Simulation summary

Within r²SCANh, ordered Mg0.5Cd0.5SiAs2 (space group #7) is found to have a net magnetic moment μ of 0.00 μ_B/atom.
Within r²SCAN, Sr3Sc2Te2O12 (space group #148) is found to have a ρ_calc of 5.25 g/cc, a formation energy with respect to competing phases of -16 meV/atom and a cohesive energy Ec of 5.38 eV atom⁻¹.
RbFe12Co14Ga4 (space group #156) was studied in r²SCAN, where its V/N equals 13.4 Å³ per atom.
Within r²SCAN, the (0 0 1) Mn5GeSi2 surface (space group #63) is found to have a surface energy σ of 1.54 J/m^2.
Within r²SCAN, the (10-10) TaNb2SnC2 surface (space group #194) is found to have a surface energy σ of 1.68 J/m^2.
Within r²SCAN+rVV10, the (1 1 0) RhBi4 surface (space group #70) is found to have a surface energy σ of 0.36 J/m^2.
KVO2(SeO3) (space group #4) was studied in r²SCAN, where its hole self-trapping energy equals 0.79 eV and its separation between the STH level and the top of the valence band equals 1.82 eV.
TcCu48Ge7 (space group #25) was studied in r²SCAN, where its formation energy per atom equals 0.03 eV atom⁻¹.
Within r²SCAN+rVV10, Ta21Se4S5 (space group #12) is found to have a formation energy per atom of -0.54 eV atom⁻¹.
Within r²SCAN, the (0001) Ti3B8O6N8 surface (space group #147) is found to have a surface energy σ of 0.06 J/m^2.
Ti2HgBC (space group #166) (spin polarization neglected) was studied in r²SCAN, where its formation energy per atom equals -0.82 eV atom⁻¹.
Within r²SCAN, Ho2InGe2 (space group #127) is found to have a bulk modulus of 75 GPa.